First-principles data

| Crystal | Method | Remark | Electron Schottky barrier [eV] | Hole Schottky barrier [eV] |
|---|---|---|---|---|
| Im-3m Na (100) on a Fd-3m Ge (110) substrate, fit 4 | r2SCAN+rVV10 with HSE06 band edges | this method failed a lab check: a barrier's change between two metals on one substrate | 0.779 | -0.108 |